We ran ωB97M-V/SMD//B3LYP-D4 with no outer waters and a literature proton hydration energy on the formation of [TiCl(OH)3(H2O)2] and H2O from [Ti(OH)4(H2O)2], Cl⁻ and H⁺ in aqueous solution (remark: not checked against measurements, and ωB97M-V/SMD's mean absolute error on binding constants is 8.1 log units) and found that its log10 of the equilibrium constant at 25 °C is 8.3 and its standard Gibbs energy of reaction at 25 °C is -47.4 kJ/mol. We ran DD-PBE0 on HSE06 geometries on a nearest-neighbor N_i–O_i pair in elemental silicon (charge 0, spin 1/2, about Cs symmetry, nucleus: Si with 1 N at 1.75 Å and 3 Si at 2.32 to 2.42 Å, 2.72 Å from the atom with the most spin) (remark: this charge is never the stable one) and found that its net spin on the atom (in its Voronoi cell) is 0.028 electrons. We ran transition-state theory on r2SCAN+rVV10 (no better than guessing on published processes) on the initial uptake of MoO2Cl2 after the inhibitor butanethiol (100 Pa; a layer with a one-molecule gap in each cell wherever it stays) on clean copper (111) versus OH-terminated amorphous HfO2 (6.7 OH/nm²) (at 10 Pa precursor) (remark: this method missed its lab check on sticking probabilities; first steps on ideal surfaces, not a film's selectivity; one patch of a glass that a learned potential made; the limits are for a further step that takes 1 s or no time; this approach missed its lab check on selectivity) and found that its lower limit of log10 of the uptake rate on Cu(111) over that on HfO2 (250 °C) is -5.8 and its upper limit of log10 of the uptake rate on Cu(111) over that on HfO2 (250 °C) is 0.0. When an isolated neutral Na–Rb atom pair (for the lowest state found, signed by the polarity of the rubidium end) is calculated with scalar-relativistic r2SCAN, the dipole moment (1.8 Å apart) is 3.03 D, the dipole moment (2 Å apart) is 2.98 D, the dipole moment (2.2 Å apart) is 2.97 D, the dipole moment (2.4 Å apart) is 3.01 D, the dipole moment (2.6 Å apart) is 3.09 D and the dipole moment (2.8 Å apart) is 3.19 D. When the reaction MoCl4* → MoCl3* + Cl* (further dissociation; following MoCl5 → MoCl4* + Cl*; the grafted Mo is bonded to one Ru of the surface) on bare Ru(0001) (1.01 nm² cell) is calculated with rev-vdW-DF2//r2SCAN+rVV10 (remark: not checked against measurements; other bonds change too), the reaction energy is -0.55 eV. When CaNi2Ge2 (space group I4/mmm) is calculated with TASK (remark: not checked against measurements), the product ρλ of resistivity and mean free path (constant mean free path, along a) is 9.02 ×10⁻¹⁶ Ω m², the product ρλ of resistivity and mean free path (constant mean free path, along c) is 12.3 ×10⁻¹⁶ Ω m² and the product ρλ of resistivity and mean free path (constant mean free path, averaged over directions) is 9.90 ×10⁻¹⁶ Ω m². We ran a collision-limit estimate on CCSD(T)//PBE0-D3(BJ) on the gas-phase reaction Ag(dmamp) → Ag + dmamp (dmamp: 1-dimethylamino-2-methyl-2-propoxo) (remark: not checked against measurements; the program warned about an electronic state) and found that its log10 of an upper bound on the high-pressure rate constant in s⁻¹ (200 °C) is -9.0, its log10 of an upper bound on the high-pressure rate constant in s⁻¹ (300 °C) is -4.4 and its log10 of an upper bound on the high-pressure rate constant in s⁻¹ (400 °C) is -1.2. We ran RPBE on the Σ49 (9-14)[11-2] symmetric tilt grain boundary in fcc Al (remark: the same calculation in r2SCAN missed its lab check) and found that its grain boundary energy is 0.532 J/m². When an In atom (neighbours O at 2.09, 2.12, 2.12, 2.17, 2.18 and 2.29 Å; nearest metal In at 2.92 Å) in amorphous In-Ga-Zn oxide (In:Ga:Zn = 4:2:3) (defect-free, quenched sample 5) is calculated with LAK ΔSCF on r2SCAN geometries (remark: not checked against measurements; a learned potential made the glass), the core-level In 3d binding-energy shift (relative to its element's mean in the defect-free film) is -0.10 eV. When silicon–carbon bond scission by the OH⁻ ion in water for SiC or SiCO modeled as the cluster SiF3-CH(SiH3)2 (explicit solvation by 3 further H2O, 1 mol dm⁻³ etchant, by an associative mechanism) is calculated with PBE0-D3(BJ)/SMD//B3LYP-D4 (remark: this method missed its lab check), the Gibbs energy barrier at 25 °C (largest rise from the reactants or any minimum reached first) is 121.3 kJ/mol and the log10 of the Eyring rate per bond in s⁻¹ (25 °C, 1 mol/L of etchant) is -8.5. When wurtzite AlN with Zn on 12.5% of the cation sites and Hf on 12.5% of the cation sites (stress-free, one quasi-random Al36Zn6Hf6N48 cell, single domain) is calculated with HSE06 (remark: not checked against measurements), the piezoelectric constant e33 is 2.17 C/m², the piezoelectric constant e31 is -0.74 C/m², the piezoelectric constant e15 is -0.28 C/m² and the piezoelectric constant e31,f of a clamped film is -1.72 C/m². We ran ωB97M(2) with measured sublimation enthalpies on the reaction Mo(PhEt)2(g) + 16 HCOOH(g) → Mo(s) + 32 CO(g) + 26 H2(g) (PhEt: ethylbenzene) (remark: the same calculation in ωB97M-V missed its lab check) and found that its reaction enthalpy at 298 K is 24.93 eV. When interstitial H in rutile GeO2 (space group P42/mnm) (charge +1, Cs symmetry, local vibrational mode: the 3rd highest of 4, a bend or wag of H across its bond to O) is calculated with r2SCAN, the isotope shift of the harmonic wavenumber (¹⁸O in place of ¹⁶O at an O 0.99 Å from the defect's H) is -4.5 cm-1. We ran TASK on r2SCAN+rVV10 geometries on 2H-MoTe2 (space group P63/mmc) doped with 1.6×10²¹ cm⁻³ niobium occupying 12.5% of the molybdenum sites (layered bulk crystal, periodic neutral dopants, pristine r2SCAN+rVV10 cell, no SOC) (remark: the same calculation in HSE06 missed its lab check) and found that its calculated change in the band gap (undoped host with as many holes in jellium) is 0.007 eV. We ran PBEsol on r2SCAN+rVV10 geometries on a substrate-free ZrO2 film with a thickness of 6 cation layers, cut parallel to the (001) plane of the polar Pca21 crystal (polar axis c, 1×2 cell, with 2 × (OH⁻ added on the positive face and H⁺ added on the negative face), doped with 1 Al for Zr and 1 interstitial H per 53 Å² cell, dopants in the outermost cation layer at the polarization's negative face) (remark: not checked against measurements; sensitive to the arrangement of H) and found that its change on doping in the vacuum-level step (polarization's positive face minus polarization's negative face) is -1.35 eV. We ran r2SCAN with spin–orbit coupling on GaPd2Y (space group Pnma, orthorhombic) (r2SCAN-optimized geometry, lattice parameters a > b > c) and found that its mean Fermi velocity is 4.20 ×10⁵ m/s.